Crystal; Symmetry; Case; Method; Remark; Isotropic HFCC for ¹³C [MHz]; ¹³C anisotropic hyperfine parameter b (A∥ = a + 2b) [MHz]
4H-SiC; P63mc; Al on Si's site next to C on Si's site, 4H polytype, charge 0, spin 1/2, on the quasi-cubic site of Si and the quasi-cubic site of Si, about C1 symmetry, nucleus: C with 4 Si at 1.88 to 1.90 Å, 2.99 Å from the atom with the most spin; r2SCAN on HSE06 geometries; in a test radical the isotropic part was over 25% off the all-electron value; 13.7; 8.45